Calculated properties

With r2SCAN meta-GGA, we obtain for LaYAl2O6 (space group R32) (+3.6% uniaxial strain along [11-20], other dimensions held) (remark: doubtful: the cells may differ in a second way, such as a distortion that only some of them made, so their differences needn't come from the stated change) a shortest Y–neighbor distance in the first coordination shell of 2.319 Å and a longest Y–neighbour distance in the first coordination sphere of 2.344 Å. With DFT (PBE), we obtain for beta-Y2Si2O7 (space group C2/m) a shortest Y–neighbor distance in the first coordination shell of 2.257 Å and a longest Y–neighbour distance in the first coordination sphere of 2.332 Å. Calculations on M'-YTaO4 (space group P2/c) with DFT (PBE) yield a shortest Y–neighbor distance in the first coordination shell of 2.287 Å and a longest Y–neighbour distance in the first coordination sphere of 2.599 Å. Calculations on In2YAl3N6 (space group Cm) with DFT (PBEsol) yield a shortest Y–neighbor distance in the first coordination shell of 2.160 Å and a longest Y–neighbour distance in the first coordination sphere of 2.220 Å. Calculations on YSc7N8 (space group P2/m) with DFT (PBEsol) yield a shortest Y–neighbor distance in the first coordination shell of 2.322 Å and a longest Y–neighbour distance in the first coordination sphere of 2.329 Å.